Ge2Ho2O7 (110) (space group No. 227)
functional: r2SCAN meta-GGA
specific surface energy: 1.39 J/m²

Hf2Ni2Pd (210) (space group No. 127), ISPIN = 1
functional: r2SCAN meta-GGA
specific surface energy: 2.13 J/m²

Fe5Ga2Si (space group C2/m), (10-2) surface
functional: r2SCAN meta-GGA
specific surface energy: 1.70 J/m²

NO32Sn3Ti12 (011) (space group No. 5)
functional: r2SCAN meta-GGA
specific surface energy: 0.91 J/m²

CrIn2Te4 (0001) (space group No. 164)
functional: r2SCAN+rVV10
specific surface energy: 0.13 J/m²

Ge7Ni16Sc6 (110) (space group No. 225)
functional: r2SCAN meta-GGA
specific surface energy: 1.76 J/m²

Ti5Sn4 (space group P63/mcm), (11-21) surface
functional: r2SCAN meta-GGA
specific surface energy: 1.35 J/m²

BiScSe3 (space group P21/m), (001) surface
functional: r2SCAN+rVV10
specific surface energy: 0.42 J/m²

cubic O3SrZr (110)
functional: r2SCAN meta-GGA
remark: may be polar
specific surface energy: 3.63 J/m²

chalcopyrite N2NaP (101)
functional: r2SCAN+rVV10
remark: may be polar
specific surface energy: 2.16 J/m²

ordered Mg0.2Hg0.8Te (110) (space group No. 82)
functional: r2SCAN meta-GGA
specific surface energy: 0.24 J/m²

stannite-type Cu2GeS4Zn (001)
functional: r2SCAN meta-GGA
specific surface energy: 0.49 J/m²